| Compound | System | Functional | Remark | Arrhenius activation energy referenced to the adsorbed state at 400 °C [eV] | log10 of the forward rate constant from the adsorbed state (s⁻¹) at 400 °C | log10 of the back-reaction rate constant in s⁻¹ at 400 °C | Ea,des of the gaseous product at 400 °C (Arrhenius) [eV] | Base-10 logarithm of the product desorption rate constant in s⁻¹ at 400 °C | log10 of the reactive uptake coefficient at 400 °C |
|---|---|---|---|---|---|---|---|---|---|
| a-SiO2 with a surface OH coverage of 4.1 per nm² | reaction O-H* + MoO2Br2 → O-MoO2Br* + HBr at a full inhibitor layer of acetic acid (bound by AcOH + OH* → C2H3O2* + H2O; 3.4 per nm²), 10 Pa gas pressure, 1.45 nm² cell | transition-state theory on rev-vdW-DF2//r²SCAN+rVV10 | not checked against measurements; one patch of a glass that a learned potential made; the slab has a lower form; with estimated vibrations | 1.49 | 2.1 | 4.7 | 0.23 | 13.0 | -11.0 |